Task: estimate the r2SCAN result for ZrReSi (P4/nmm).
Answer: mass density 10.01 g cm⁻³, energy above the convex hull of competing phases 246 meV per atom, atomization energy per atom 6.55 eV per atom and density of states at the Fermi level 0.81 per eV per atom

Task: estimate the r²SCAN+U result for MnGeBO5 (P-1).
Answer: largest atomic magnetic moment 3.28 Bohr magnetons, saturation magnetization 0.00 T and FM stabilisation energy against the most favourable competing order -16 meV per magnetic atom

Task: estimate the r2SCAN result for SrCaMoTe4 (Pnma).
Answer: volume per atom 39.1 Å³ per atom

Task: estimate the r2SCAN result for Al2SiC2 (P3m1) (spin-unpolarized).
Answer: mass density 2.93 g cm⁻³, atomization energy per atom 5.54 eV per atom and density of states at the Fermi level 0.033 per eV per atom

Task: estimate the r2SCAN result for V2Mn2C3 (R-3m).
Answer: bulk modulus B0 225 GPa

Task: estimate the r2SCAN result for SrO2 (C2).
Answer: mass density 4.35 g cm⁻³ and atomization energy per atom 4.35 eV per atom
Measurements on SrO2 (tetragonal, I4/mmm) find a density of 4.78 g/cm³ (298 K).

Q: What does r2SCAN give for Au2Hf2O5 (P21/c)?
A: The mass density is 11.80 g cm⁻³, the energy above the convex hull of competing phases is 117 meV per atom, the atomization energy per atom is 6.20 eV per atom and the density of states at the Fermi level is 0.18 per eV per atom.

Task: estimate the r2SCAN result for SnV2O6 (P321).
Answer: total magnetic moment per atom 0.22 Bohr magnetons per atom

Q: What does r2SCAN give for FrWCl7 (P-1)?
A: The ΔHf is -1.29 eV per atom.

Q: What does r²SCAN+rVV10 give for Sr2ZnGeS5 (P21/c)?
A: The total magnetic moment per atom is 0.00 Bohr magnetons per atom.

Q: What does r2SCAN give for Nb5N4 (P31m)?
A: The total magnetic moment per atom is 0.00 Bohr magnetons per atom.

Q: What does r2SCAN give for SrCo2NbN3 (P1)?
A: The volume per atom is 12.7 Å³ per atom.